NiTlSe in C2/m (on the lattice of PtTlSe) was studied in DFT (PBEsol), where its electronic DOS in a window of about ±0.2 eV centered on the Fermi energy equals 0.365 states/eV per atom.
Au5Zn in P-62m was studied in HSEsol, where its electronic DOS in a window of about ±0.2 eV centered on the Fermi energy equals 0.223 states/eV per atom.
Pt5NiGeSi2 in I-4m2 was studied in r2SCAN meta-GGA, where its electronic DOS in a window of about ±0.2 eV centered on the Fermi energy equals 0.304 states/eV per atom.
Within TM, TaMnPt6 in P4/mmm is found to have an electronic DOS in a window of about ±0.2 eV centered on the Fermi energy of 0.487 states/eV per atom, a spin polarisation near the Fermi level of 16.85 % and a maximum site-projected spin moment of 4.004 Bohr magnetons.
ZrPtAl in P-62m (-3% uniaxial strain along [1-100]) was studied in DFT-LDA (remark: doubtful: the average over energy may be far from the value at the Fermi level itself, and can even change the other way), where its electronic DOS in a window of about ±0.2 eV centered on the Fermi energy equals 0.695 states/eV per atom.
Within r2SCAN meta-GGA, MnP-type molybdenum monoarsenide in Pnma (+2% biaxial strain in the (001) plane, other dimensions held) is found to have an electronic DOS in a window of about ±0.2 eV centered on the Fermi energy of 0.596 states/eV per atom, an elastic strain energy of 13.99 meV atom⁻¹ and an average in-plane stress (tensile positive) of 6.410 GPa.
Ba2AgCd4Al3 in P-4m2 was studied in HSEsol, where its electronic DOS in a window of about ±0.2 eV centered on the Fermi energy equals 0.385 states/eV per atom.
Within DFT (PBEsol), TiMn in P4/nmm is found to have an electronic DOS in a window of about ±0.2 eV centered on the Fermi energy of 1.313 states/eV per atom and a mean magnitude of the group velocity on the Fermi surface of 2.271 10⁵ m/s.
SrRhHgGa2 in P4/mmm (on the lattice of SrCoHgGa2) was studied in vdW-DF, where its electronic DOS in a window of about ±0.2 eV centered on the Fermi energy equals 0.500 states/eV per atom.
MnSe5F in P1 was studied in HSE06 hybrid DFT, where its electronic DOS in a window of about ±0.2 eV centered on the Fermi energy equals 0.117 states/eV per atom, its spin polarisation near the Fermi level equals 18.11 % and its maximum site-projected spin moment equals 4.512 Bohr magnetons.
Within DFT (PBEsol), Y2Sc2BiTe3 in Cmmm is found to have an electronic DOS in a window of about ±0.2 eV centered on the Fermi energy of 0.575 states/eV per atom.
AgAl3 in P6_3/mmc was studied in DFT (PBEsol), where its electronic DOS in a window of about ±0.2 eV centered on the Fermi energy equals 0.449 states/eV per atom.
Within r2SCAN meta-GGA, RuPd2Au6 in Immm (remark: doubtful) is found to have an electronic DOS in a window of about ±0.2 eV centered on the Fermi energy of 0.633 states/eV per atom and a maximum site-projected spin moment of 2.204 Bohr magnetons.
Within DFT-LDA, Rb2Sc2Bi2S in I4/mmm (on the lattice of Cs2Sc2Bi2S) is found to have an electronic DOS in a window of about ±0.2 eV centered on the Fermi energy of 0.274 states/eV per atom.
TiTa2NiSi4 in Pm was studied in GAM, where its electronic DOS in a window of about ±0.2 eV centered on the Fermi energy equals 0.376 states/eV per atom.
Within MS-PBEl, Au5Ag4Sn in P3m1 is found to have an electronic DOS in a window of about ±0.2 eV centered on the Fermi energy of 0.281 states/eV per atom.